Calculated properties

PBEsol+D3(BJ) run on gallium aluminum phosphide (Ga2AlP3) (No. 8), +2% equibiaxial strain in (010), other strain components zero finished: hole effective mass mh* harmonically averaged over directions = 0.280 m₀
r2SCAN run on In2BSbAs2 (No. 44), [100] axis strained uniaxially by -1% finished: longest center-to-vertex distance in the As coordination polyhedron = 2.599 angstrom, mean transverse strain ε_trans = 0.237 %
r2SCAN run on Ge3Pb6C (No. 160) finished: computed band gap Eg = 0.00 eV
MACE-MPA-0 (machine-learned potential) run on potassium gold copper selenide (K2AuCuSe2) (No. 12), biaxially strained by +1.5% in the (010) plane finished: V/N = 33.3 Å3/atom